First-principles data

| formula | case | theory | R(H-Cl) in the transition-state geometry, new bond [Å] | TS bond length of the Ta–Cl bond that is cleaved [Å] | lower bound on the size of the imaginary frequency along the reaction coordinate at the TS [cm⁻¹] |
|---|---|---|---|---|---|
| θ-TaN(0001) with 1 ML NH on the bulk-continuation N sites | reaction N-TaCl4* + H → N-TaCl3* + HCl (ligand's removal by a hydrogen atom; following N-H* + TaCl5 → N-TaCl4* + HCl; the grafted Ta is bonded to one N of the surface), 0.89 nm² cell | r2SCAN+rVV10 | 1.76 | 2.39 | 837 |